Compound	System	Method	Remark	Result
the reaction SiBr2Cl* → SiBrCl* + Br* on Si-terminated tetragonal MoSi2(112)	-	optB88-vdW//rev-vdW-DF2	not checked against measurements	reaction energy at infinite separation of the adsorbed species -0.32 eV
Si(100)-(2×1):F with one F on each dimer atom	etch step (*Ge)2SiF2 + F2(g) → (*Ge)SiF3 + *GeF (F2 breaking the Si-Ge back bond; once the site has reacted with 1 F2; Ge in place of three of the site's Si neighbours), 1.18 nm² cell	RPBE//r2SCAN+rVV10	not checked against measurements; a ligand bridges two atoms, which the equation doesn't show	ΔE from the separated reactants to the product -5.86 eV
clean tungsten (110) surface	reaction Hf(OiPr)4 → Hf(OiPr)3* + OiPr* (Hf(OiPr)4 = tetraisopropoxohafnium) at a full inhibitor layer of acetic acid (bound by AcOH → C2H3O2* + ½ H2; 7.4 per nm²), less one molecule per cell,, 1.48 nm² cell	rev-vdW-DF2//r2SCAN+rVV10	not checked against measurements; the inhibitors move aside, over an unknown barrier	E(adsorbed products) − E(separated reactants) 1.79 eV
hydroxylated anatase TiO2(001) surface with a terminal OH density of 4.7 nm⁻²	reaction O-H* + SiCl4 → O-SiCl3* + HCl (first ligand exchange), 1.28 nm² cell	rev-vdW-DF2//r2SCAN+rVV10	not checked against measurements	E_rxn (separated products vs. separated reactants) -0.36 eV; energy of the adsorbed products relative to the separated reactants, before desorption -0.67 eV; energy required to desorb the gaseous product 0.32 eV
clean strained Si(001)-(2×1), ε∥ = −3.0%	reaction P (second layer) + Si (top layer) → P (top layer) + Si (second layer) (direct exchange between the top two layers; the two bonded atoms swap places directly, with no adatom or vacancy to help), 2.22 nm² cell	r2SCAN+rVV10	not checked against measurements	ΔE_rxn -0.69 eV; ΔE_rxn, product at the best site found -0.75 eV
surface step H2* + Cl* → HCl* + H* over Al-terminated Al3Ti(110)	-	RPBE//rev-vdW-DF2	not checked against measurements	reaction energy at infinite separation of the adsorbed species 1.10 eV
dissociation of adsorbed CH3C(C)CH2 into adsorbed CH3CC and CH2 on the Al-terminated Al3Ta(110) surface	-	rev-vdW-DF2	not checked against measurements	reaction energy at infinite separation of the adsorbed species 0.50 eV
the reaction H2* → 2 H* on Rh(211) precovered with 15.0 H per nm²	1.07 nm² cell	rev-vdW-DF2	not checked against measurements; a pose with a barely broken bond is lower; an adsorbed state may be short-lived; only a state on top of the layer, and a chemisorbed one may have been missed; it may split as it lands	reaction energy at infinite separation of the adsorbed species -0.67 eV
cyclo[C(CH2CH3)CH2CH2CH2CH2]* → cyclo[C(CH2CH3)CH2CH2CH2CH]* + H* on Al/Co-terminated CoAl(110)	-	r2SCAN+rVV10//rev-vdW-DF2	not checked against measurements; the slab's lower magnetic state isn't used	reaction energy at infinite separation of the adsorbed species -1.11 eV
elementary step NHN* + * → NH* + N* on Mo(110)	-	r2SCAN+rVV10//rev-vdW-DF2	not checked against measurements	reaction energy at infinite separation of the adsorbed species -2.31 eV
HI(a) → H(a) + I(a) dissociation step on the Al/Ni-terminated NiAl(110) facet	-	rev-vdW-DF2	not checked against measurements	reaction energy at infinite separation of the adsorbed species -1.55 eV
conversion of MoO(NH)(OH)* and H* to MoO(NH)* and H2O* on the mixed Mo–N termination of β-Mo2N(001)	-	RPBE//rev-vdW-DF2	this method puts whole depositions too far uphill	reaction energy at infinite separation of the adsorbed species 0.47 eV
decomposition CH3CH2CH2CH* → CH3CH2CH2C* + H* over Al-terminated γ-TiAl(110)	-	optB88-vdW//rev-vdW-DF2	not checked against measurements	reaction energy at infinite separation of the adsorbed species -0.41 eV
amorphous Si3N4 with 4.3 NH2 and 4.3 NH per nm², carrying the product of N-H* + Ru(EtCp)2 → N-Ru(EtCp)* + EtCpH	reaction Ru(EtCp)* + H2 → RuH* + EtCpH, 1.16 nm² cell	optB88-vdW//r2SCAN+rVV10	not checked against measurements; a structure isn't fully relaxed; its edge-sharing tetrahedra may be unusually reactive; one patch of a glass that a learned potential made; the precursor's own reaction is doubtful; the slab has a lower form	E(adsorbed products) − E(separated reactants) 0.58 eV; energy of desorption of the volatile product 2.65 eV
reaction Al(EtCp)(CH3)* → Al(CH3)* + (EtCp)* on Al-terminated RuAl(100)	-	r2SCAN+rVV10//rev-vdW-DF2	this method puts whole depositions too far uphill	reaction energy at infinite separation of the adsorbed species 0.60 eV
vitreous Ta2O5	reaction Ta-O + H2 → Ta-H + H-O of one molecule with one Ta-O bond, at one 2.05 Å bond picked as typical, with the attacked Ta bonded to 6 O, and the leaving O to 3 Ta at angles of 108° and 124° to the bond	r2SCAN on r2SCAN+rVV10 geometries	the same calculation in r2SCAN+rVV10 missed its lab check on reaction energies; a learned potential made the glass; the search is unsure in glasses with a metal; reducing the cations instead may be far more favourable; the attacked bond doesn't fully break	reaction energy relative to the gas-phase molecule and the pristine glass (negative = exothermic) 1.47 eV